DFT-PBEsol gives FePdMn<sub>4</sub> (Amm2) (remark: doubtful) a D(E) averaged from about 0.2 eV below to about 0.2 eV above E<sub>F</sub> of 1.105 states/eV per atom, a spin polarisation near the Fermi level of 1.19 % and a highest spin moment of any atom of 1.647 μ_B.

DFT-HSE06 gives Pd<sub>3</sub>Au (Cmmm) (pressure: 4.5 GPa) a D(E) averaged from about 0.2 eV below to about 0.2 eV above E<sub>F</sub> of 1.039 states/eV per atom and a mean Fermi speed of 3.445 10⁵ m/s.

DFT-r2SCAN predicts that CoIrRu<sub>4</sub>Si<sub>2</sub> (P-4m2) has a D(E) averaged from about 0.2 eV below to about 0.2 eV above E<sub>F</sub> of 0.835 states/eV per atom, a spin polarisation near the Fermi level of 8.16 % and a highest spin moment of any atom of 1.877 μ_B.

DFT-HSE06 gives Cu<sub>2</sub>PdMg<sub>4</sub> (R-3m) a D(E) averaged from about 0.2 eV below to about 0.2 eV above E<sub>F</sub> of 0.322 states/eV per atom.

DFT-PBEsol gives Sn<sub>2</sub>Y (P6/mmm) a D(E) averaged from about 0.2 eV below to about 0.2 eV above E<sub>F</sub> of 0.803 states/eV per atom and a mean Fermi speed of 5.396 10⁵ m/s.

MS-B86bl predicts that Ti2Si (I4/mcm) has a D(E) averaged from about 0.2 eV below to about 0.2 eV above E<sub>F</sub> of 0.475 states/eV per atom.

DFT-r2SCAN gives TaMoCo5Ru (P4/mmm) (remark: doubtful: a missing or small moment may come from starting with too little spin, or none) a D(E) averaged from about 0.2 eV below to about 0.2 eV above E<sub>F</sub> of 0.708 states/eV per atom.

DFT-r2SCAN gives Fe<sub>2</sub>CrCSn (P4/mmm) a D(E) averaged from about 0.2 eV below to about 0.2 eV above E<sub>F</sub> of 0.656 states/eV per atom, a spin polarisation near the Fermi level of -26.81 % and a highest spin moment of any atom of 2.191 μ_B.

DFT-HSE06 predicts that Al<sub>2</sub>In<sub>6</sub>Ba (P4/mmm) (remark: doubtful) has a D(E) averaged from about 0.2 eV below to about 0.2 eV above E<sub>F</sub> of 0.499 states/eV per atom.

DFT-PBEsol predicts that hcp Pd (P63/mmc) has a D(E) averaged from about 0.2 eV below to about 0.2 eV above E<sub>F</sub> of 2.427 states/eV per atom and a mean Fermi speed of 2.492 10⁵ m/s.

DFT-HSE06 gives Al<sub>4</sub>Co<sub>2</sub>Fe (I4/mmm) (remark: doubtful) a D(E) averaged from about 0.2 eV below to about 0.2 eV above E<sub>F</sub> of 0.131 states/eV per atom, a spin polarisation near the Fermi level of -46.58 % and a highest spin moment of any atom of 2.143 μ_B.

DFT (LDA) predicts that Al<sub>5</sub>Ni<sub>3</sub>IrRu (P4mm) has a D(E) averaged from about 0.2 eV below to about 0.2 eV above E<sub>F</sub> of 0.437 states/eV per atom.